Computed values

SG4 run on Ti2TaW5 (C2/m) finished: electronic DOS in a window of about ±0.2 eV centered on the Fermi energy = 0.953 states/eV per atom
AM05 run on Ni4LiSb (C2/m) finished: electronic DOS in a window of about ±0.2 eV centered on the Fermi energy = 0.801 states/eV per atom
SOGGA run on FeNi4 (Immm) finished: electronic DOS in a window of about ±0.2 eV centered on the Fermi energy = 1.176 states/eV per atom, spin polarisation in the vicinity of the Fermi level = -72.02 %, maximum local spin moment = 2.629 μ_B
HSE06 run on WPt2Cu (P4/mmm), (100)-plane biaxial strain: -0.75% finished: electronic DOS in a window of about ±0.2 eV centered on the Fermi energy = 0.286 states/eV per atom, Fermi velocity averaged over the Fermi surface = 7.697 10⁵ m/s, strain energy per atom = 2.482 meV/atom, average in-plane stress (tensile positive) = -3.684 GPa
LDA (VWN) run on MoFe2Ni (P4/mmm), at 2.5 GPa finished: electronic DOS in a window of about ±0.2 eV centered on the Fermi energy = 0.856 states/eV per atom, Fermi velocity averaged over the Fermi surface = 2.736 10⁵ m/s, spin polarisation in the vicinity of the Fermi level = -33.55 %, maximum local spin moment = 1.071 μ_B
HSE06 run on Y2SiS (I41/amd) finished: electronic DOS in a window of about ±0.2 eV centered on the Fermi energy = 0.119 states/eV per atom
optPBE-vdW run on TiPSe (Immm), constrained to the ZrPSe lattice finished: electronic DOS in a window of about ±0.2 eV centered on the Fermi energy = 0.292 states/eV per atom
r2SCAN run on Ag2Al5 (C2/m) finished: electronic DOS in a window of about ±0.2 eV centered on the Fermi energy = 0.307 states/eV per atom
LDA run on Sc4Al3 (P6/mmm) finished: electronic DOS in a window of about ±0.2 eV centered on the Fermi energy = 1.228 states/eV per atom
rVV10 run on NbF4 (I4/mmm), ε_[100] = +2%, uniaxial finished: electronic DOS in a window of about ±0.2 eV centered on the Fermi energy = 0.617 states/eV per atom, strain energy per atom = 4.134 meV/atom, uniaxial normal stress (compression negative) = 4.937 GPa
revTPSS run on ScCo3B2 (P6/mmm) finished: electronic DOS in a window of about ±0.2 eV centered on the Fermi energy = 0.545 states/eV per atom
HSE06 run on Ag2Cu3Zn (P4/mmm) finished: electronic DOS in a window of about ±0.2 eV centered on the Fermi energy = 0.247 states/eV per atom